The (11-20) facet of rhombohedral ordered Cd0.5Zn0.5Se [R3m] (d_slab = 8.4 Å) was studied in LDA, where its electron affinity equals 4.4 eV. A phosphorus dopant on a sulfur site (site 1 of 7) in trigonal ordered W0.5Mo0.5S1.75Te0.25 [P3m1] (1 in every 21 substituted) was studied in rVV10, where its substitution energy equals 1.6 eV. Within PBE+D3(BJ), a sheet of Sn2S3Se [Cm] (1 layer) (remark: doubtful) is found to have a hole mass (harmonic mean over directions) of 0.468 m_e. trigonal Al2 C4 Ta3 Ti3 [P3m1] was studied in MS2 (remark: doubtful: it includes the strain energy of another functional's geometry), where its formation energy equals -0.7 eV/atom. The (110) surface of SnGeO4 [I41md] (7.0 Å film) was studied in PBE, where its calculated band gap equals 1.7 eV. Within PBEsol, the (11-20) facet of trigonal Al1 Ba1 H1 Si1 [P3m1] (d_slab = 4.3 Å) is found to have a distance between the film's outermost nuclei of 4.664 Å and a shortest distance between two atoms of 1.682 Å. Within PBE+D3(BJ), an atomically thin sheet of rhombohedral MgIn2Se4 (magnesium indium selenide) [R-3m] (2L) is found to have an ionization potential of 5.3 eV. Within revPBE, the (11-20) facet of trigonal K2 Pt1 Si2 [P-3m1] (d_slab = 8.6 Å) is found to have an electron affinity of 3.4 eV. monoclinic Br4 Nb2 S3 Se1 [Cm] was studied in PBE+D3(BJ), where its bulk modulus equals 26 GPa. Within r2SCAN, the (0001) facet of hexagonal Mn3 Sn1 [P63/mmc] (d_slab = 8.6 Å) is found to have a magnetic moment of 2.6 μB/atom. Within PBE, CsLiCl2 [P4/nmm] is found to have a formation energy of -1.9 eV/atom. rhombohedral In1 N4 Sc2 Y1 [R-3m] was studied in PBEsol, where its bulk modulus equals 192 GPa.